DFT results

MoP (space group P-6m2), Pd solute, element-rich limits at μ_i = μ_i(pure element) or where a vacancy formation energy reaches zero, other compounds neglected
functional: RPBE on r2SCAN geometries
remark: the same calculation in r2SCAN missed its lab check; this route is in doubt
activation energy for Mo-vacancy-mediated diffusion at equilibrium under Mo-rich conditions, referenced to the most stable site: 5.60 eV
equilibrium activation energy for diffusion by the Mo vacancy mechanism, relative to its most stable site (P-rich limit): 4.35 eV

MoN (space group Pnma), Os solute, element-rich limits at μ_i = μ_i(pure element) or where a vacancy formation energy reaches zero, other compounds neglected
functional: optB86b-vdW on r2SCAN geometries
remark: the same calculation in r2SCAN missed its lab check; the perfect host can distort, which makes this less sure; this route is in doubt
activation energy for Mo-vacancy-mediated diffusion at equilibrium under Mo-rich conditions, referenced to the most stable site: 3.86 eV
equilibrium activation energy for diffusion by the Mo vacancy mechanism, relative to its most stable site (N-rich limit): 2.78 eV

MoC (space group P-6m2), La solute, element-rich limits at μ_i = μ_i(pure element) or where a vacancy formation energy reaches zero, other compounds neglected
functional: PBEsol on r2SCAN geometries
remark: the same calculation in r2SCAN missed its lab check; this route is in doubt
activation energy for Mo-vacancy-mediated diffusion at equilibrium under Mo-rich conditions, referenced to the most stable site: 8.05 eV
equilibrium activation energy for diffusion by the Mo vacancy mechanism, relative to its most stable site (C-rich limit): 7.60 eV

AlMo3 (space group Pm-3n), Ru solute, element-rich limits at μ_i = μ_i(pure element) or where a vacancy formation energy reaches zero, other compounds neglected
functional: optB86b-vdW on r2SCAN geometries
remark: the same calculation in r2SCAN missed its lab check; this route is in doubt
activation energy for Mo-vacancy-mediated diffusion at equilibrium under Mo-rich conditions, referenced to the most stable site: 6.11 eV
equilibrium activation energy for diffusion by the Mo vacancy mechanism, relative to its most stable site (Al-rich limit): 5.81 eV